DFT results

PBE predicts that Mg2CdZnO4 (Pm) (+1.6% biaxial strain in the (001) plane, other dimensions held) has a mean nearest-neighbor separation of 2.032 Å, a shortest Zn–neighbor distance in the first coordination shell of 2.004 Å and a longest Zn–neighbour distance in the first coordination sphere of 2.065 Å. PBE predicts that Al₃LuO₆ (R3) (+1.6% axial strain along [11̄00] at fixed cross-section) has a mean nearest-neighbor separation of 1.922 Å, a shortest Al–neighbor distance in the first coordination shell of 1.872 Å and a longest Al–neighbour distance in the first coordination sphere of 2.040 Å. r2SCAN predicts that ordered W₀.₅Mo₀.₅O₃ (Imma) (+5.4% shear deformation between [010] and [001]) has a mean nearest-neighbor separation of 1.811 Å, a shortest Mo–neighbor distance in the first coordination shell of 1.718 Å and a longest Mo–neighbour distance in the first coordination sphere of 1.898 Å. PBE predicts that a two-dimensional structure of TiSSe (under an in-plane biaxial strain of -2.4%) has a mean nearest-neighbor separation of 2.453 Å, a thickness between the outermost atoms of 3.038 Å, a shortest S–neighbor distance in the first coordination shell of 2.395 Å and a longest S–neighbour distance in the first coordination sphere of 2.395 Å. PBEsol predicts that a two-dimensional structure of GeScSbTe₄ has a mean nearest-neighbor separation of 2.879 Å, a thickness between the outermost atoms of 10.66 Å, a lattice parameter a of 4.149 Å and a mean bond length between the Sc site and its 6 nearest neighbours of 2.923 Å. PBEsol predicts that a two-dimensional structure of ordered MoS₀.₅Se₁.₅ has a mean nearest-neighbor separation of 2.453 Å, a thickness between the outermost atoms of 3.381 Å, a lattice parameter a of 3.236 Å, a cell parameter along the b axis of 5.601 Å and a mean bond length between the Mo site and its 6 nearest neighbours of 2.486 Å. PBEsol gives Al₂GaPAs₂ (P3m1) ((0001)-plane biaxial strain: -3.6%, cell clamped out of plane) a mean nearest-neighbor separation of 2.353 Å, a shortest P–neighbor distance in the first coordination shell of 2.325 Å and a longest P–neighbour distance in the first coordination sphere of 2.337 Å. PBEsol predicts that a two-dimensional structure of NbSe₂ (-2.4% in-plane uniaxial strain perpendicular to the shortest lattice vector) has a mean nearest-neighbor separation of 2.568 Å, a thickness between the outermost atoms of 3.358 Å, a shortest Nb–neighbor distance in the first coordination shell of 2.568 Å, a longest Nb–neighbour distance in the first coordination sphere of 2.587 Å and a transverse in-plane strain ε_trans of 0.977 %. LDA predicts that Ag6Cr2O8BrCl (P4mm) (-3% uniaxial strain along [100], other dimensions held) has a mean nearest-neighbor separation of 1.974 Å, a shortest Br–neighbor distance in the first coordination shell of 2.493 Å and a longest Br–neighbour distance in the first coordination sphere of 2.714 Å. PBEsol predicts that a two-dimensional structure of InSbSe₃ (constrained to the BiSbSe₃ lattice) has a mean nearest-neighbor separation of 2.766 Å, a thickness between the outermost atoms of 6.396 Å and a mean bond length between the In site and its 6 nearest neighbours of 2.803 Å. PBEsol gives ZnCs₄Cl₆ (Im3̄m) (+3% axial strain along [001] at fixed cross-section) a mean nearest-neighbor separation of 2.826 Å, a shortest Cs–neighbor distance in the first coordination shell of 3.390 Å and a longest Cs–neighbour distance in the first coordination sphere of 3.442 Å. PBEsol gives ordered Ba₂NCl₀.₂Br₀.₈ (R3̄m) (+2.25% axial strain along [112̄0] at fixed cross-section) a mean nearest-neighbor separation of 2.933 Å, a shortest N–neighbor distance in the first coordination shell of 2.775 Å and a longest N–neighbour distance in the first coordination sphere of 2.827 Å. PBEsol predicts that a two-dimensional structure of TiOCl (under an in-plane biaxial strain of -1.2%) has a mean nearest-neighbor separation of 2.112 Å, a thickness between the outermost atoms of 4.995 Å, a shortest Cl–neighbor distance in the first coordination shell of 2.389 Å and a longest Cl–neighbour distance in the first coordination sphere of 2.389 Å. r2SCAN gives FeB-type PtY (Pnma) (+2.4% axial strain along [001] at fixed cross-section) a mean nearest-neighbor separation of 2.922 Å, a shortest Pt–neighbor distance in the first coordination shell of 2.909 Å and a longest Pt–neighbour distance in the first coordination sphere of 3.092 Å. r2SCAN gives K₂GeBr₆ (P4/mnc) (constrained to the K₂SnBr₆ lattice) a mean nearest-neighbor separation of 2.726 Å and a mean bond length between the Ge site and its 6 nearest neighbours of 2.504 Å. PBEsol gives GeHfO4 (F-43m) (remark: doubtful) a mean nearest-neighbor separation of 1.784 Å. PBE gives a two-dimensional structure of GeSe (-1.6% in-plane uniaxial strain perpendicular to the shortest lattice vector) a mean nearest-neighbor separation of 2.547 Å, a thickness between the outermost atoms of 1.452 Å, a shortest Se–neighbor distance in the first coordination shell of 2.547 Å, a longest Se–neighbour distance in the first coordination sphere of 2.562 Å and a transverse in-plane strain ε_trans of 0.371 %. PBEsol gives VNbC₂ (R3̄m) (constrained to the ZrVC₂ lattice) a mean nearest-neighbor separation of 2.183 Å and a mean bond length between the Nb site and its 6 nearest neighbours of 2.237 Å. PBEsol gives alpha-BeSO₄ (-3% axial strain along [110] at fixed cross-section) a mean nearest-neighbor separation of 1.499 Å, a shortest O–neighbor distance in the first coordination shell of 1.476 Å and a longest O–neighbour distance in the first coordination sphere of 1.620 Å. PBE+D3(BJ) gives PtZrS₂Se₂ (P3m1) (+1.5% shear deformation between [0001] and [11̄00]) a mean nearest-neighbor separation of 2.535 Å, a shortest Pt–neighbor distance in the first coordination shell of 2.505 Å and a longest Pt–neighbour distance in the first coordination sphere of 2.509 Å. PBE predicts that ordered MgSn₀.₂₅Ge₀.₂₅Si₀.₅N₂ (P1) (+2.25% axial strain along [100] at fixed cross-section) has a mean nearest-neighbor separation of 1.888 Å, a shortest Sn–neighbor distance in the first coordination shell of 2.043 Å and a longest Sn–neighbour distance in the first coordination sphere of 2.093 Å. PBEsol predicts that WC-type NbN (P6̄m2) (+2% axial strain along [0001] at fixed cross-section) has a mean nearest-neighbor separation of 2.230 Å, a shortest N–neighbor distance in the first coordination shell of 2.230 Å and a longest N–neighbour distance in the first coordination sphere of 2.230 Å. PBEsol predicts that cubic SrTiO3 (Pm-3m) (+2.4% uniaxial strain along [111], other dimensions held) has a mean nearest-neighbor separation of 2.120 Å, a shortest O–neighbor distance in the first coordination shell of 1.962 Å and a longest O–neighbour distance in the first coordination sphere of 1.962 Å. PBE gives Bi₇Pt₄Sb (R3) (+5.4% shear deformation between [11̄00] and [112̄0]) a mean nearest-neighbor separation of 2.776 Å, a shortest Pt–neighbor distance in the first coordination shell of 2.706 Å and a longest Pt–neighbour distance in the first coordination sphere of 2.911 Å.